{"compound": "RbZn4As2P", "space_group": "P4/mmm", "method": "r2SCAN meta-GGA", "e-ph coupling parameter for 0.05 doped holes per atom using the r²SCAN functional": 0.23, "Allen–Dynes log-average phonon frequency (0.05 holes/atom, r2SCAN) [meV]": 11.1, "superconducting critical temperature Tc at a hole doping of 0.05 per atom (anisotropic theory, r2SCAN) [K]": 0.0, "SC transition temperature (r2SCAN, hole-doped, 0.05 h⁺/atom) [K]": 0.0}